HfO2 (polar orthorhombic, No. 29) doped with La and V on 9.38% and 9.38% of the cation sites respectively, stress-free, one quasi-random Hf26La3V3O64 cell | DFT-LDA (remark: not checked against measurements; the polar phase is strongly distorted) | lattice constant a 5.266 Å | lattice constant b 4.997 Å | lattice constant c 5.052 Å
CH3C(CH2)CH3* → CH3C(CH2)CH2* + H* on Al/Ru-terminated RuAl(110) | harmonic transition-state theory on RPBE//rev-vdW-DF2 | log10 of the forward rate constant in s⁻¹ (200 °C) 9.3 | log10 of the forward rate constant in s⁻¹ (300 °C) 9.9 | log10 of the forward rate constant in s⁻¹ (400 °C) 10.4 | log10 of the backward rate constant in s⁻¹ (300 °C, per site at unit coverages) 6.1 | log10 of the reaction probability per collision from the gas (300 °C) -6.2
P on the Si site at the (114)[1-10] symmetric tilt grain boundary in C11b WSi2, substituting for Si 0.7 Å from the boundary plane, one solute atom per 0.82 nm² | r2SCAN meta-GGA (remark: not checked against measurements) | segregation energy from a substitutional site in bulk WSi2 (negative if bound) -0.35 eV
the reaction SiHCl3* → SiCl3* + H* on Si-terminated MnP-type RhSi(011) (axes b < a < c) precovered with 3.8 CH2CHCH2 per nm², 1.58 nm² cell | rev-vdW-DF2 (remark: this method missed its lab check on clean surfaces' barriers; the layer has a lower arrangement that the search missed; the layer rearranges into a higher form than its reference, and a lower one may exist; it binds differently on the clean surface; further bonds break past the saddle) | energy of the transition state less that on the clean surface, both relative to the gas 0.49 eV
Al3Ni2 (P-3m1), vanadium substituting for Ni | optB86b-vdW on r2SCAN geometries (remark: not checked against measurements) | solution energy (against bulk V and bulk Ni) 2.91 eV
bare Ru(0001) surface, band of the Co-C stretch of C bonded to Co, O and three Ru (one mode per cell) at the reacting site after the step CoCp(CO)2 → Co(C5H5)(CO)* + CO*, 1.0 nm² cell | r2SCAN+rVV10 (remark: not checked against measurements; the product may have lower forms) | infrared intensity (per cell, field normal to the surface) 11 km/mol
non-crystalline In–Ga–Zn oxide with [In]:[Ga]:[Zn] = 1:2:1, O atom (bonded to 2 Ga and 1 Zn; 3.26 Å from the defect) at an O vacancy (charge +2; the missing O was bonded to 1 In and 2 Ga; nearest metals Ga at 2.0 Å, In at 2.4 Å, Ga at 3.0 Å, Ga at 3.1 Å and Ga at 3.2 Å) | r2SCAN meta-GGA (remark: not checked against measurements; a learned potential made the glass; without the cell's charged background, about 0.2 eV higher per unit of positive charge; with the core hole its sign may differ) | initial-state O 1s binding-energy shift (relative to its element's mean in the defect-free film) 0.33 eV | initial-state O 1s binding-energy shift (relative to the same atom without the defect) -0.14 eV
Al(N(CH3)3)_ads → Al_ads + N(CH3)3_ads on NiAl(100) (Al termination) | rev-vdW-DF2 (remark: this method missed its lab check) | activation barrier from the adsorbed reactant 0.87 eV
H-covered AlN(000-1), reaction Zn(C2H5)2(g) + H* → ZnC2H5* + C2H6(g) (exchange with a surface group; the molecule's C atom bonds to the surface group's H atom, and the rest of the molecule stays on the surface) at a surface N atom, H on three top atoms in four, 1.00 nm² cell | r2SCAN+rVV10 | zero-point correction to the activation barrier (from the adsorbed state) -0.11 eV | zero-point correction to the transition-state energy (relative to the separated reactants) -0.11 eV | zero-point correction to the adsorption energy before reaction 0.00 eV | zero-point correction to the reaction energy (from the separated reactants to the separated products) 0.00 eV
gas-phase silylation MoO2(acac)2 + SiH2Cl2 → MoO2(SiHCl2)(acac) + Hacac, Hacac: acetylacetone (enol), acac: acetylacetonate | ωB97X-D3(BJ) | Mo-O distance (reacting bond in the first reactant) 2.00 Å | Mo-O Mayer bond order (reacting bond in the first reactant) 0.95 | Hirshfeld charge on the Mo in the first reactant 0.93 e | H-Si distance (reacting bond in the second reactant) 1.47 Å | H-Si Mayer bond order (reacting bond in the second reactant) 0.94
FeF3(01-12) surface at its five-coordinated site, reaction Fe* + 3 F* + SiCl4(g) → Fe vacancy + FeF2Cl(g) + SiFCl3(g) at a top Fe atom (originally bonded to 5 F), 1.33 nm² cell | RPBE//r2SCAN+rVV10 (remark: r2SCAN+rVV10 missed its lab check on which materials etch) | overall reaction energy per atom removed 1.78 eV
non-crystalline In–Ga–Zn oxide with [In]:[Ga]:[Zn] = 2:3:1, O atom (bonded to 1 In and 2 Ga; to 1 In and 3 Ga without the defect; 2.90 Å from the defect) at an O vacancy (charge +2; the missing O was bonded to 2 In and 1 Ga; nearest metals In at 2.1 Å, In at 2.4 Å, Ga at 2.8 Å, Ga at 3.1 Å and Zn at 3.3 Å) | r2SCAN meta-GGA (remark: such values missed their lab check; a learned potential made the glass; includes a lasting rearrangement of the glass) | quadrupole coupling C_Q of ¹⁷O -3.36 MHz | field-gradient asymmetry η 0.65